| crystal | system | method | remark | result |
|---|---|---|---|---|
| defect complex of an oxygen vacancy and an added nitrogen atom near the a-SiO2/a-InGaZnO4 heterointerface (model 2) | in the amorphous InGaZnO4, 2.3 Å away from interface 1 | hybrid DFT (HSE06) | one site in one model; a metastable level; includes a wider rearrangement of the stack; an unsure charge correction; this method missed its lab check | +3/+2 trap level above the valence band edge of amorphous InGaZnO4 1.11 eV |
| interstitial-type O defect near the boundary of non-crystalline HfO2 on non-crystalline InGaZnO4 | interface 2, 0.7 Å into a-InGaZnO4, bonds to 1 Hf + 1 In + 1 O (q = +1) and to 2 Hf + 1 In (q = -2) | TASK | one site in one model; a metastable level in HSE06; the defect moves or rebonds away from this site; the same calculation in HSE06 missed its lab check | -1/-2 trap level above the valence band edge of amorphous InGaZnO4 1.46 eV |
| near-interface N_O in an a-Al2O3/a-InGaZnO4 stack | interface 2, depth 0.4 Å into a-Al2O3, CN(Al) = 2, CN(In) = 2 | TASK | one site in one model; a metastable level in HSE06; the glass itself may hold the carrier; includes a wider rearrangement of the stack; not converged with the cell's size; the same calculation in HSE06 missed its lab check | +3/+2 trap level above the valence band edge of amorphous InGaZnO4 0.92 eV |